Simulation summary

rev-vdW-DF2 gives an ordered monolayer of the phosphonic acid C6H7O3P (R-PO(OH)2 → RPO3H* + ½ H2, R = phenyl) on bare CoSi2(111), ending in a Si-Co-Si trilayer (Γ = 3.28 molecules nm⁻², 2/cell) (remark: not checked against measurements) a work function Φ of the uncoated substrate of 5.32 eV.